Simulation summary

crystal & space group & theory & bulk modulus B_0 [GPa] \\
\hline
Mn2Pd9Br & P-4m2 & r2SCAN meta-GGA & 58 \\